First-principles data

* atomic Cl adsorbed on amorphous SiO2 with 4.1 OH per nm², coverage 0.69 per nm²: RPBE-D3//r2SCAN+rVV10 (remark: the same calculation in r2SCAN+rVV10 missed its lab check; one small patch, and a learned potential made the glass; the surface is metastable, as it has a lower form) ΔE_ads (negative means binding) -0.47 eV, adsorption energy referenced to half a gas-phase Cl2 molecule 0.83 eV